Computed values

Task: estimate the DFT-PBEsol result for the band of the Si-N stretch of NH2 bonded to Si (2 modes per cell) at the reacting site before the step N-H* + SiMe2(NMe2)2 → N-SiMe2(NMe2)* + HNMe2 on β-Si3N4(0001) with NH2 and NH coverages of 6.0 and 6.0 nm⁻² (1.5 nm² cell) (remark: not checked against measurements; rough, from few k-points).
Answer: infrared intensity (per cell, summed over both in-plane directions) 200 km/mol

Q: What does r2SCAN+rVV10 give for the band of the bend of OH bonded to two Hf (the 2nd highest in wavenumber of 4 such; one mode per cell) at the reacting site after the step O-H* + O-Hf(OH)3* → (O)2Hf(OH)2* + H2O (earlier: HfCl4 binds at O-H and loses Cl as HCl, then H2O replaces the grafted group's Cl with OH, releasing HCl (three times)) on hydroxylated monoclinic HfO2(-111), with 2.3 terminal OH and 2.3 bridging OH per nm² (1.3 nm² cell) (remark: not checked against measurements; the product may have lower forms)?
A: The infrared intensity (per cell, field normal to the surface) is 26 km/mol.

Task: estimate the r2SCAN+rVV10 result for the band of the rock of CH3 bonded to N (mixed with the antisymmetric deformation of CH3 bonded to N; the highest in wavenumber of 3 such; 3 modes per cell) at the reacting site after the step Zn-O-H* + Hf(NMe2)4 → Zn-O-Hf(NMe2)3* + HNMe2 (earlier: ZnMe2 binds at O-H and loses Me as CH4, then H2O replaces the grafted group's Me with OH, releasing CH4) on α-cristobalite SiO2(101) with a single-silanol density of 4.9 nm⁻² (1.6 nm² cell) (remark: not checked against measurements; the product may have lower forms).
Answer: infrared intensity (per cell, field normal to the surface) 21 km/mol

Q: What does DFT-PBEsol give for the band of the Mo-Cl stretch of Cl bonded to Mo (one mode per cell) at the reacting site after the step MoO2Cl2 → MoO2Cl* + Cl* on bare Co(0001) (0.8 nm² cell) (remark: not checked against measurements; the product may have lower forms)?
A: The infrared intensity (per cell, field normal to the surface) is 30 km/mol.